Simulation summary

| compound | space group | functional | near-Fermi-level density of states (DOS, window half-width ≈ 0.4 eV) [states/eV per atom] |
|---|---|---|---|
| ordered Sc$_{4.5}$In$_{1.5}$N | #164 | WC | 0.802 |
| TaV$_2$W$_2$Si$_{10}$ | #139 | optPBE-vdW | 0.289 |